Simulation summary

1. LiLaGeO₄ (I4̄, tetragonal): r²SCAN magnetic moment 0.00 μB per atom
2. Ra₂ScNbO₆ (I4/mmm, tetragonal): r²SCAN magnetic moment 0.00 μB per atom
3. Ag3VS4 (Pmn21): r2SCAN+rVV10 magnetic moment 0.00 μB per atom
4. Lu₂AgF₇ (Cmc2₁, orthorhombic): r²SCAN magnetic moment 0.00 μB per atom